Calculated properties

K2TeBr2Cl4 (I4/m) was studied in r²SCAN+rVV10, where its calculated min. direct gap (incl. SOC) equals 2.73 eV.
Within r²SCAN+rVV10, AuKPSeS2 (C2/m) is found to have a calculated min. direct gap (incl. SOC) of 1.61 eV.
K3In3SnS8 (R-3m) was studied in r²SCAN+rVV10, where its calculated min. direct gap (incl. SOC) equals 1.88 eV.
HfGaCuSe3 (Cmcm) was studied in r2SCAN, where its calculated min. direct gap (incl. SOC) equals 0.76 eV.
In2TlNaI8 (I-4m2) was studied in r²SCAN+rVV10, where its calculated min. direct gap (incl. SOC) equals 2.25 eV.
Cs6HI3Cl2 (C2/m) was studied in r²SCAN+rVV10, where its calculated min. direct gap (incl. SOC) equals 3.69 eV.
Sn2TlCsF6 (Amm2) was studied in r²SCAN+rVV10, where its calculated min. direct gap (incl. SOC) equals 2.92 eV.
Within r²SCAN+rVV10, ZrAgTlCl6 (P-31c) is found to have a calculated min. direct gap (incl. SOC) of 2.56 eV.
BaHfP2O8 (P-3) was studied in r2SCAN, where its calculated min. direct gap (incl. SOC) equals 5.72 eV.
Tl2LiRbTe2 (Pmc2_1) was studied in r²SCAN+rVV10, where its calculated min. direct gap (incl. SOC) equals 1.46 eV.
Sr4N2HI (R-3m) was studied in r2SCAN, where its calculated min. direct gap (incl. SOC) equals 2.27 eV.
Within r2SCAN, CsH5I2O6F4 (P2_1/c) is found to have a calculated min. direct gap (incl. SOC) of 4.40 eV.
Within r2SCAN, Pb2TeO6 (P-31c) is found to have a calculated min. direct gap (incl. SOC) of 1.90 eV.
YTeF (P4/nmm) was studied in r2SCAN, where its calculated min. direct gap (incl. SOC) equals 1.09 eV.
Within r2SCAN, YGe2TaO8 (I-4m2) is found to have a calculated min. direct gap (incl. SOC) of 4.34 eV.
C8H7IO3 (P-1) was studied in r²SCAN+rVV10, where its calculated min. direct gap (incl. SOC) equals 3.82 eV.